DFT results

Crystal, Symmetry, Theory, Result
chromium thiophosphate, C2/m, r²SCAN+rVV10, mean Bader charge (Cr) 1.40 e; mean Bader charge (P) 1.54 e; mean Bader charge (S) -0.73 e
Y3CoGa5, P-62m, r2SCAN, shear modulus 62.9 GPa; Young's modulus 153 GPa; Poisson ratio 0.22; density 6.51 g/cm³; hydrostatic bulk modulus 89.8 GPa; universal anisotropy index 0.30